Simulation summary

Formula & Space group & Functional & Mean surface energy γ of the equilibrium morphology, with slab geometries optimised by an ML potential alone [J/m²] & Wulff area fraction of the predominant crystal form, from slabs optimized solely with a machine-learned interatomic potential [%] & Flatness of the Wulff construction from ML-relaxed slabs without DFT relaxation & Wulff shape elongation (slabs relaxed with an MLIP only) & Wulff particle sphericity Ψ (slabs relaxed by MLFF only) \\
\hline
Ta2N3F & C2/m & PET-OMat, on slabs that it relaxed and DFT didn't & 0.52 & 63 & 3.01 & 1.23 & 0.70 \\